Crystal & Symmetry & System & Functional & Remark & Result \\
\hline
NiPbF$_6$ & R$\bar{3}$, #148 & - & DFT-LDA & - & maximum spin magnetic moment on a single atom 1.615 μB \\
Rb2Cu2Mn2TeS3 & C2 & - & HSE & not the ground state & maximum spin magnetic moment on a single atom 4.418 μB; E$_{mix}$ (ref. RbCuMnTe$_2$ and RbCuMnS$_2$, both I$\bar{4}$m2) 18.04 meV per atom \\
Ni$_2$VPO$_7$ & Cm, #8 & - & TASK & - & maximum spin magnetic moment on a single atom 1.728 μB \\
Al$_3$BN$_2$P$_2$ & P$\bar{4}$m2, #115 & neutral N vacancy (VN), 64-atom supercell & DFT-LDA & doubtful: the result may have an error that comes from the set-up or the analysis & maximum spin magnetic moment on a single atom 0.062 μB \\
K$_2$AgVSe$_4$ & Fddd, #70 & (100) facet, 7.3 Å slab & r2SCAN+D3(BJ)-ATM & - & maximum spin magnetic moment on a single atom 2.111 μB \\
double perovskite Sr$_2$CeIrO$_6$ & - & neutral Ce vacancy (VCe), 40-atom supercell & HSE & doubtful: differences from other cells or methods may come from unequal k-meshes, smearings or other settings & maximum spin magnetic moment on a single atom 0.864 μB \\
Ra$_2$AsI & R$\bar{3}$m, #166 & neutral interstitial I ($\mathrm{I_{i}}$), 28-atom supercell & TASK & doubtful: differences from other cells or methods may come from unequal k-meshes, smearings or other settings & maximum spin magnetic moment on a single atom 0.353 μB \\
Sr$_4$RuGaO$_8$ & Cmmm, #65 & - & GGA-PBEsol & not the ground state & maximum spin magnetic moment on a single atom 1.577 μB \\